| formula | space group | case | theory | remark | result |
|---|---|---|---|---|---|
| orthorhombic (Pca2_1) Hf0.5Zr0.5O2(111) ferroelectric capacitor with Ru(0001) electrodes at zero bias | - | film thickness 6 cation planes, ordered cation arrangement, misfit strain taken up by hcp Ru, sharp interfaces, no domain walls, P measured from cubic fluorite, F-rich upper interface (+1/2 per outermost cation), P toward the upper interface | HSE06 band edges on the r2SCAN+rVV10 line-up | this method missed its lab check | φBn at the interface where P points from the electrode into the film 2.31 eV; electron SBH at the interface on the head side of the polarization vector 2.56 eV; hole Schottky barrier height with polarization pointing away from the interface 3.48 eV; Schottky barrier for holes ΦBp (P toward the contact) 3.23 eV |
| reaction Mo(CH3C(CH2)(CH3)N)* → Mo* + CH3C(CH2)(CH3)N* on Si-terminated hexagonal MoSi2(10-11) | - | - | harmonic transition-state theory on optB88-vdW//rev-vdW-DF2 | the same calculation in rev-vdW-DF2 missed its lab check on barriers; the saddle has no imaginary mode on a rigid slab; the surface itself rearranges; the barrier may be too low, as DFT didn't follow the whole path; a much lower path may exist | log10 of the forward rate constant in s⁻¹ at 200 °C -3.5; log10 of the forward rate constant in s⁻¹ at 300 °C -0.8; log10 of the forward rate constant in s⁻¹ at 400 °C 1.1; log10 of the reverse rate constant in s⁻¹ at 300 °C, per site at unit coverages 5.5 |
| the reaction IrO(CH2CHCHCH2)* → Ir(CH2CHCHCH2)* + O* on Ir(111) | - | - | r2SCAN+rVV10//rev-vdW-DF2 | this method puts whole depositions too far uphill | ΔrE for separately adsorbed species 0.09 eV |
| TiSi2 | Fddd | interstitial Cl, most stable site, Cl takes a site of Si and pushes that atom out, Cl next to 5 Ti and 10 Si, host Si displaced off the lattice sites, Cl taken from Cl2 gas | r2SCAN+rVV10 on rescaled r2SCAN geometries | not checked against measurements | solution energy E_sol excluding zero-point energy 3.27 eV; E_sol incl. r2SCAN ZPE 3.29 eV |
| aqueous conversion of [Ta(C6H6O7)(OH)3(H2O)] (distorted octahedral, singlet, ligand bound by 1 alcohol O and 1 carboxyl O, protonated at carboxyl O ×2) to [Ta(C6H6O7)(OH)3] (octahedral, singlet, ligand bound by 1 alcohol O and 2 carboxyl O, protonated at carboxyl O ×2) | - | balanced by liquid water; ligand, in any protonation state: citrate | PBE0-D3(BJ)/SMD//B3LYP-D4 with no outer waters | not checked against measurements | standard-state Gibbs free energy change (25 °C) -1.0 kJ/mol |
| a-SiO2 (4.1 Si-CH3/nm²) | - | etch step (*O)2Si(CH3)2 + HCl(g) → (*O)2SiCl(CH3) + CH4(g) (HCl replacing CH3), 1.45 nm² slab cell, reaction at the Si with starting bonds of 1.64 and 1.65 Å to O and 1.84 and 1.85 Å to C, of which the 1.84 Å one is cleaved | transition-state theory on HSE06-D3(BJ)//r2SCAN+rVV10 | r2SCAN+rVV10 missed its lab check on barriers; may include the release of crowding strain; one patch of a glass that a learned potential made; one site of one small amorphous model | log₁₀ of the barrier-crossing rate (s⁻¹ per free site) from the gas phase at 25 °C and 1 Torr -25.2; log₁₀ of the barrier-crossing rate (s⁻¹ per free site) from the gas phase at 250 °C and 1 Torr -13.4; log₁₀ of the barrier-crossing rate (s⁻¹ per free site) from the gas phase at 600 °C and 1 Torr -7.0; common logarithm of the rate coefficient in s⁻¹ for crossing the barrier from the adsorbed state at 25 °C -21.1; common logarithm of the rate coefficient in s⁻¹ for crossing the barrier from the adsorbed state at 250 °C -7.2; common logarithm of the rate coefficient in s⁻¹ for crossing the barrier from the adsorbed state at 600 °C 0.1 |
| Lu5Ge3 | P63/mcm | r2SCAN structure | r2SCAN + Boltzmann transport with a constant mean free path | this method missed its lab check | apparent carrier density 1/(e·abs(⟨RH⟩)) at 295 K 0.517 ×10²² cm⁻³; μ_Hall/ℓ (T = 295 K, MFP ℓ in nm) 3.21 cm²/(V s) |
| ring-opening of surface-bound cyclo[CCHCHCHCH] into CHCHCHCHC* on the aluminum/iridium-terminated (110) facet of IrAl | - | - | rev-vdW-DF2 | - | C···C distance in the TS, breaking bond 2.18 Å; absolute value of the transition-state imaginary frequency, frozen slab 178 cm⁻¹; net Bader charge of the adsorbate at the transition state -1.08 e; zero-point vibrational energy correction to the forward reaction barrier -0.06 eV |
| Cu | Fm-3m, cubic | platinum on a copper site at a coherent twin boundary (CTB) on (111) | r²SCAN | - | Q_Bader(Pt), site nearest the fault plane -0.74 e; nearest-neighbour distance of Pt at the site closest to the fault plane 2.57 Å; platinum Bader net charge away from the fault (bulk-like site) -0.74 e; shortest interatomic distance to Pt at a site far from the fault 2.569 Å; defect relaxation volume away from the fault, in the bulk-like region 4.8 Å^3 |
| the aqueous cleavage of the Ge-Si bond of Ge(OSiH3)2(SiH3)-SiH3 (a cluster model of SiGe under its native oxide) by F⁻ | - | 3 further explicit waters, etchant at 1 mol/L, associative path | LC-ωPBE-D3(BJ)/SMD//B3LYP-D4 | this method missed its lab check; no saddle was found, so a constrained structure stands in for it | ΔG‡(TS1) vs. separated reactants (Ge–F formation, 25 °C) 50.9 kJ/mol |
| a-InGaZnO4 functionalized with OH at 6.9 groups/nm² | - | Al atom (in C2H6Al; bonded to 2 C, and to 2 O of the surface) of the adsorbed product of the step O-H* + AlMe3 → O-AlMe2* + CH4, surface coverage 0.86 nm⁻² | HSE06 ΔSCF on r2SCAN+rVV10 geometries | not checked against measurements; one small patch, and a learned potential made the glass; the surface is metastable, as it has a lower form; the product may have lower forms | Al 2p3/2 core-level shift vs. Al bonded to 3 C in gas-phase Al(CH3)3 -1.85 eV |
| L12 TaIr3 | Pm-3m | (111) top surface, current in that plane and perpendicular to [10-1], single crystal with fully diffuse surfaces | r2SCAN + a Boltzmann size-effect model | not checked against measurements; its bulk resistivity comes from a calculation that missed its lab check | resistivity at 295 K for a film thickness of 5 nm 20.8 μΩ cm; resistivity at 295 K for a film thickness of 10 nm 14.8 μΩ cm; resistivity at 295 K for a film thickness of 20 nm 11.4 μΩ cm |